Simulation summary

| Compound | Symmetry | System | Theory | Remark | Result |
|---|---|---|---|---|---|
| gaseous Sc(vinyl)Cl | - | name: chloro(vinyl)scandium | ωB97M-V//ωB97X-D3(BJ) | not checked against measurements | adiabatic ionisation potential (AIP) 6.35 eV |
| adsorbed BCl on Mo(110) | - | - | r2SCAN+rVV10//rev-vdW-DF2 | the same calculation in rev-vdW-DF2 missed its lab check | formation energy E_f with respect to gaseous BH3, HCl and H2 -2.51 eV |
| otherwise clean Si(001)-2×1, strained by −1.5% in its plane | - | reaction SiH2* → SiH* + H* (decomposition of an adsorbed fragment; the group's H moves to a surface Si atom that is bonded to its site) bridging neighbouring atoms of two dimers in one row (Si and Si), 2.29 nm² cell | RPBE//r2SCAN+rVV10 | not checked against measurements; a state with two lone dangling bonds may have a lower, spin-polarized form; its electronic state is in doubt | net energy change on reaction, ΔE 0.10 eV |
| gas-phase reaction HfCpCl3 + Si(OCH3)(OSiH3)3 → Hf(OSi(OSiH3)3)Cl3 + cyclo[CH(CH3)CHCHCHCH] | - | second reactant: a molecular model of a methoxy group; surface modeled: silica | PBE0-D3(BJ)//ωB97X-D3(BJ) | not checked against measurements; another of the model's groups binds in the highest saddle, which may lie too low | ΔH‡ (298 K, singlet path, vs. separated reactants) 232.7 kJ/mol |
| In-Zn-O in the amorphous phase (In:Zn at. ratio 2:1) | - | O atom (bonded to 3 In and 1 Zn at 2.03 to 2.23 Å), quenched sample no. 2, free of defects | LAK on r2SCAN geometries | such values missed their lab check; a learned potential made the glass | ¹⁷O quadrupole coupling constant (C_Q) 2.84 MHz |
| reaction [WO2(OH)(H2O)3]⁺(aq) ⇌ [WO2(OH)2(H2O)2](aq) + H⁺(aq) | - | - | LC-ωPBE-D3(BJ)/SMD//B3LYP-D4 with no outer waters and a literature proton hydration energy | the same calculation in ωB97M-V/SMD missed its lab check; the method's mean absolute error on like measurements is 4.1 log units | pKa (25 °C) -4.5 |
| hydroxylated α-Al2O3(0001), with 15.3 bridging OH per nm² | - | band of the bend of OH bonded to two Al and Hf (the 3rd highest in wavenumber of 3 such; 2 modes per cell) at the reacting site after the step O-H* + Hf(OMe)4 → O-Hf(OMe)3* + MeOH, 1.4 nm² cell | r2SCAN+rVV10 | such values missed their lab check in r2SCAN+rVV10; the product may have lower forms; less sure, as it couples to atoms that were held | intensity-weighted average harmonic wavenumber 823 cm⁻¹; harmonic frequency ω of the deuterated analog (D for H) 630 cm⁻¹ |
| an isolated pair of neutral Se and Y atoms | - | lowest electronic state found, head-on collision, by centre-of-mass energy | scalar-relativistic PBE0 | not checked against measurements | distance of closest approach r_0 at E = 1000 eV 0.621 Å; distance of closest approach r_0 at E = 3000 eV 0.4408 Å |
| gallium aluminum nitride GaAl7N8 | Cm | substitutional hafnium on the aluminum site (Hf_Al), ordered alloy, 4-fold N-coordinated 4b site, mean host bond length 1.89 Å, optimal growth conditions for incorporation on this site, μ(Hf) = -2.63 eV and μ(Al) = -1.96 eV with respect to the elements | r2SCAN with HSE06 band edges + a polaron self-interaction correction | not checked against measurements | energy of formation for net charge 0 with the electron chemical potential at the VBM 3.03 eV |
| the gas-phase reaction SiF3(OEt) → SiF3 + OEt | - | - | PBE0-D3(BJ) | not checked against measurements | bond dissociation enthalpy at 298 K 494.3 kJ/mol; reaction entropy at a temperature of 298 K and a pressure of 1 bar 185 J/(mol K) |
| phosphosilicate glass with one P to eight Si (modelled as Si32P4O74) | - | one CH4 molecule, at one cell's bottleneck, in a ring of 9 Si, 1 P and 10 O atoms, centred 2.23 Å from the nearest atom of the undisturbed glass, closest contact H to O 2.01 Å | r2SCAN+rVV10 | not checked against measurements; the glass is a bond-switching model | activation energy of permeability (peak of the lowest-barrier path across the glass, gas-phase reference) 1.20 eV; diffusion energy barrier ΔE_diff (top of the easiest pathway through the glass, with the lowest-energy site as zero) 1.32 eV; ZPE correction to the activation energy of permeation 0.15 eV |
| graphite(0001) | - | one impact of a neutral 56 eV Ar atom, incident along the normal, aimed at a point 0.1 Å from the highest C atom, on a line that passes 0.10 Å from C at the top and 1.36 Å from C at the top, slab at 0 K | r2SCAN molecular dynamics | not checked against measurements; the whole top sheet rose, which only so small a cell allows; one trajectory, not a mean | number of broken bonds remaining in the slab 0.00 |
| 4H-SiC | - | substitutional manganese on the silicon site (Mn_Si), 4H polytype, charge +1, spin 1, on the hexagonal site of Si, about C3v symmetry, nucleus: C with 4 Si at 1.88 to 1.89 Å, 3.62 Å from the atom with the most spin, mean of 3 alike | r2SCAN on HSE06 geometries | may be spin-contaminated | Voronoi spin population of the atom 0.000 electrons |
| SiH overlayer on Rh(211) | - | surface cell area 1.07 nm² | rev-vdW-DF2 | lies above a mixture of thinner and denser layers in rev-vdW-DF2 | work function at an adsorbate density of 13.1 nm⁻² 4.41 eV; adsorbate Bader charge, averaged over the adlayer, at 13.1 adsorbates/nm² 0.62 e |
| Ti-Al compound TiAl3 | I4/mmm | B bound to the Ti vacancy, B next to 5 Al and 3 Ti, host Al displaced off the lattice sites, including the vacancy's formation, B taken from B2H6 with release of H2, removed Ti referred to the pure element | PBEsol on rescaled r2SCAN geometries | not checked against measurements; a site further from the vacancy may bind it more | solution energy without ZPE correction 3.37 eV; heat of solution with the ZPE correction calculated in r2SCAN 3.00 eV |
| clean tungsten (110) surface | - | ordered monolayer of the amine C4H11N (R-NH2 → RNH2*, R = butyl), 1-molecule cell, 3.54 molecules/nm² | r2SCAN+rVV10 on rev-vdW-DF2 geometries | this kind of calculation missed its lab check; such changes were mostly too negative | ΔWF upon coating -2.69 eV |
| an isolated pair of neutral Al and Y atoms | - | lowest electronic state found, head-on collision, by centre-of-mass energy | scalar-relativistic Hartree-Fock | not checked against measurements | distance of closest approach r_0 at E = 1000 eV 0.508 Å; distance of closest approach r_0 at E = 3000 eV 0.3322 Å |
| Al-Sc compound Al3Sc | Pm-3m | (111) CTB, biaxially stretched by 2% in the plane | r2SCAN | rough | dilatation normal to the fault plane -0.06 Å |
| the gas-phase ion-pair formation e⁻ + InFI → InI⁺ + F⁻ + e⁻ | - | - | PBE0-D3(BJ)//ωB97X-D3(BJ) | not checked against measurements | 0 K thermochemical limit for the reaction 8.33 eV |
| interstitial C at the coincidence interface of tetragonal MoSi2(110) with N-terminated WC-type TaN(0001) | - | one solute atom per 0.71 nm², matched at 4:9 surface cells, rotated by 0.1°, TaN strained by 2.8% and 2.5% | RPBE | the same calculation in r2SCAN missed its lab check; an idealized interface, with no sites tried inside the TaN; the fracture surfaces are metastable | Rice-Wang change in work of separation per solute atom, solute on the MoSi2 fracture surface (negative if embrittling) -0.37 eV |
| IrF3 | R-3c | - | optB88-vdW//rev-vdW-DF2 | not checked against measurements | enthalpy of formation at 298 K from solid Ir and F2 gas at 1 bar (harmonic approximation) -1.434 eV atom⁻¹ |
| Al-O bond breaking by NH3(aq) in Al2O3 modeled as an Al(OH)2(H2O)-OAl(OH)2(H2O) cluster | - | 3 extra explicit H2O, [etchant] = 1 M, incoming ligand coordinates to the metal first | ωB97M-V/C-PCM//B3LYP-D4 | this method missed its lab check; includes the metal's uptake of water; the metal may hold too few waters; forms with a further bridge, which can be much lower, were left out | ΔG(separated reactants → reactant complex) at 25 °C -46.5 kJ/mol; first transition-state free energy referenced to the reactants at infinite separation (aluminum–nitrogen bond formation, 25 °C) -1.7 kJ/mol; G_rel of the intermediate after coordination of a new non-water ligand to the metal and before bond cleavage (25 °C, reference: separated reactants) -27.2 kJ/mol; ΔG‡(TS2) with respect to the separated reactants for Al–O bond scission at 25 °C 6.5 kJ/mol; ΔG_PC relative to isolated reactants (T = 25 °C) 2.4 kJ/mol |
| surface reaction CHC(O)CF2O_ads → CHC(CF2)O_ads + O_ads on single-crystal Cu(111) | - | - | harmonic transition-state theory on rev-vdW-DF2 | this method missed its lab check on barriers | log10(k_f/s⁻¹) at 200 °C -3.0; log10(k_f/s⁻¹) at 300 °C -0.1; log10(k_f/s⁻¹) at 400 °C 1.9; log10(k_rev/s⁻¹) at 300 °C, per site at unit coverages 10.6 |
| GeSi3 | P-4m2 | substitutional cadmium on the germanium site (Cd_Ge), atomically ordered alloy, growth limit most favourable to defect formation, cadmium and germanium chemical potentials of 0 and 0 eV, respectively, measured from the elements | r2SCAN with HSE06 band edges | not checked against measurements | energy of formation for net charge -1 with the electron chemical potential at the VBM 2.99 eV; energy of formation for net charge -2 with the electron chemical potential at the VBM 3.79 eV; defect formation energy E^f for a mid-gap Fermi level 2.53 eV |